Q: What does PET-OMat-S (machine-learned potential) give for AgHgNaSeSiTe3 [P1] (remark: doubtful: the cell and its end members may not have kept one structure)?
A: The energy of mixing from Ag2HgSiSeTe3 and Na2HgSiSeTe3 in the Cm structure is 10.05 meV/atom.